At the r²SCAN level, HgScAlSiO6(11-1) in C2, monoclinic (remark: may be polar) shows a γ_surf of 1.06 J m⁻².
According to r²SCAN, the (001) surface of Ba5Lu2Hf2O11F2 in I4/mmm has an ionization potential (IP) of 3.36 eV.
At the HSE06 level, Mg3Be4Te7 in P21 (carriers: holes) shows a minimum effective mass of holes over all directions at the HSE06 level of 0.41 m0, a largest eigenvalue of the HSE06 hole effective mass tensor of 0.92 m0, an assured HSE06 hole DOS effective mass of 0.56 m0, a p-type Fermi surface complexity factor calculated with the HSE06 hybrid functional of 0.9, an assured p-type complexity factor at the HSE06 level of 0.9 and a minimum same-k energy spacing between the topmost valence band and the next near the valence band maximum in HSE06 of 0.03 eV.
According to r²SCAN, Pd5Se4 in P4_2/m, tetragonal has an enthalpy of formation of -0.29 eV atom⁻¹.